Simulation summary

single Mo adatom on Cu(100) with Mn in a quarter of its top layer by transition-state theory on PBEsol (remark: not checked against measurements; a lower route may have been missed; functionals disagree on its spin; the added element's arrangement is assumed; the prefactor is assumed, and may be tenfold off) -> rate per path of exchange with a surface atom (25 °C) 0.093 s⁻¹, rate per path of exchange with a surface atom (100 °C) 70 s⁻¹, rate per path of exchange with a surface atom (250 °C) 140000 s⁻¹, rate per path of exchange with a surface atom (400 °C) 1.1e+07 s⁻¹